DFT results

r2SCAN+rVV10 gives a loss peak (mostly the N-H stretch of hydrogen-bonded NH2 bonded to Si; the higher in wavenumber of 2 such) in the infrared difference spectrum (after less before, reacting groups only, field normal to the surface, 20 cm-1 line width) of the step N-H* + N-Hf(NH2)3* → (N)2Hf(NH2)2* + NH3 (earlier: HfCl4 binds at N-H and loses Cl as HCl, then NH3 replaces the grafted group's Cl with NH2, releasing HCl (three times)) on β-phase Si3N4 (0001) surface with areal densities of 6.0 NH2/nm² and 6.0 NH/nm² (cell area 1.5 nm²) (remark: such values missed their lab check in r2SCAN+rVV10; the product may have lower forms) a harmonic vibrational wavenumber ν̃ of 3338 cm⁻¹.

GGA-PBEsol predicts that the band of the Si-O stretch of OH bonded to Si (mixed with the bend of OH bonded to Si; motion of the slab's own bonds; the higher in wavenumber of 2 such; one mode per cell) at the reacting site before the step O-MoOCl3* + H2S → O-MoOCl2(SH)* + HCl (earlier: MoOCl4 binds at O-H and loses Cl as HCl) on (101) surface of α-cristobalite SiO2 with 4.9 Q³ silanols/nm² (cell area 1.6 nm²) (remark: such values missed their lab check in r2SCAN+rVV10) has a harmonic vibrational wavenumber ν̃ of 908 cm⁻¹.

PBEsol at r2SCAN's lattice predicts that the nitrogen-titanium pair (NO–TiZr) in m-ZrO2 (charge +4, at a 3-fold site of O, C1 symmetry, local vibrational mode: the highest of 2, mainly a stretch of O-N) (remark: its lab check passed, but had no case like this) has an ω_harm of 1128 cm⁻¹.

GGA-PBEsol predicts that the band of the C-H stretch of CH3 bonded to Ru and Si (the lower in wavenumber of 2 such; 2 modes per cell) at the reacting site before the step SiMe3* → SiMe2* + Me* (earlier: SiMe3(NMe2) dissociates at its bond to NMe2) on bare ruthenium (0001) substrate (cell area 1.0 nm²) (remark: such values missed their lab check in r2SCAN+rVV10) has an intensity-weighted average harmonic wavenumber of 2366 cm⁻¹.

GGA-PBEsol predicts that the band of the Mo-O stretch of O bonded to Mo and Ti (one mode per cell) at the reacting site after the step MoO2Cl2 → MoO2Cl* + Cl* on bare TiO2(101) (anatase) (cell area 1.2 nm²) (remark: such values missed their lab check in r2SCAN+rVV10; the product may have lower forms) has a harmonic vibrational wavenumber ν̃ of 864 cm⁻¹.

r²SCAN gives the beryllium-hydrogen pair (Be_B–H_i) in zinc-blende BAs (charge 0, Cs symmetry, local vibrational mode: the 4th highest of 5, a bend or wag of H across its bonds to Be and As, in a phonon gap) (remark: its lab check passed, but had no case like this) an ω_harm of 499 cm⁻¹ and a harmonic vibrational frequency of the deuterated defect (H → D) of 367 cm⁻¹.

RPBE at r2SCAN's lattice predicts that the magnesium-hydrogen pair (Mg_Hf–H_i) in HfO2 [Pca2_1] (charge -1, C1 symmetry, local vibrational mode: the 2nd highest of 2, a bend or wag of H across its bond to O) has an ω_harm of 865 cm⁻¹.

GGA-PBEsol gives the band of the Si-H stretch of SiH bonded to three Si (one mode per cell) at the reacting site before the step H* + H* → H2(g) (at neighbouring atoms of two dimers in one row (Si-H and Sn-H)) on H-covered Si(001)-2×1 (2.4 nm² cell) a harmonic vibrational wavenumber ν̃ of 2095 cm⁻¹.

r²SCAN predicts that gallium-site beryllium (BeGa) in CuAu-I ordered In0.5Ga0.5As [P-4m2] (In and Ga in alternate (001) planes (the real alloy is mostly random), charge -1, D2d symmetry, local vibrational mode: the 2nd highest of 2) has an ω_harm of 423 cm⁻¹ and a harmonic frequency calculated in the 64-atom host supercell with one k-point of 423 cm⁻¹.

GGA-PBEsol gives the band of the Ga-O stretch of O bonded to Ga, In and Zn (mixed with the Zn-O stretch of O bonded to two Ga and two Zn; one mode per cell) at the reacting site after the step O-H* + ZnEt2 → O-ZnEt* + C2H6 on amorphous InGaZnO4 with 6.9 OH per nm² (1.2 nm² cell) (remark: such values missed their lab check in r2SCAN+rVV10; one small patch, and a learned potential made the glass; the product may have lower forms; less sure, as it couples to atoms that were held) a harmonic vibrational wavenumber ν̃ of 501 cm⁻¹.

HSE06 at r2SCAN's lattice predicts that the carbon-carbon pair (CSi–CSi) in beta-SiC (3C polytype, charge +2, Cs symmetry, local vibrational mode: the 3rd highest of 6) (remark: the structure may be metastable in r2SCAN; may lie within the host's longitudinal optical band) has an ω_harm of 1041 cm⁻¹.

GGA-PBEsol predicts that the band of the C-H stretch of CH3 bonded to N (the higher in wavenumber of 2 such; 4 modes per cell) at the reacting site after the step Hf(NMe2)4 → Hf(NMe2)3* + NMe2* on bare iridium (111) substrate (cell area 1.0 nm²) (remark: such values missed their lab check in r2SCAN+rVV10; the product may have lower forms) has an intensity-weighted average harmonic wavenumber of 2910 cm⁻¹.

r2SCAN+rVV10 gives the band of the O-H stretch of OH bonded to three Al (one mode per cell) at the reacting site after the step O-H* + HfCl4 → O-HfCl3* + HCl on hydroxylated α-Al2O3(1-102), with 4.1 terminal OH and 4.1 bridging OH per nm² (1.2 nm² cell) (remark: such values missed their lab check in r2SCAN+rVV10; the product may have lower forms) a harmonic vibrational wavenumber ν̃ of 3761 cm⁻¹, a band position with Morse anharmonic correction of 3574 cm⁻¹ and a harmonic wavenumber with deuterium substituted for hydrogen of 2737 cm⁻¹.

RPBE at r2SCAN's lattice gives the boron-scandium pair (BGa–ScGa) in GaN (charge 0, Cs symmetry, local vibrational mode: the highest of 6) an ω_harm of 791 cm⁻¹.

rev-vdW-DF2 gives the band of the symmetric Si-C stretch of CH3 bonded to Si (one mode per cell) at the reacting site after the step SiMe3(NMe2) → SiMe3* + NMe2* on bare InP(110) (cell area 1.5 nm²) (remark: the product may have lower forms) a harmonic vibrational wavenumber ν̃ of 609 cm⁻¹.